anatase-phase TiO2 in which 2 Mg and 4 Sb replace Ti atoms in a cell of 12 formula units, lowest arrangement found, stress-free by PBEsol (remark: the same calculation in r2SCAN+rVV10 missed its lab check; these methods wrongly put other TiO2 phases below rutile) → total energy with respect to the rutile phase 65.6 meV per formula unit
anatase-phase TiO2 in which 1 Be and 1 W replace Ti atoms in a cell of 16 formula units, lowest arrangement found, stress-free by PBEsol (remark: the same calculation in r2SCAN+rVV10 missed its lab check; the rutile cell is partly reconstructed; the rutile cell can't hold a distortion that may lower it; these methods wrongly put other TiO2 phases below rutile) → total energy with respect to the rutile phase -19.5 meV per formula unit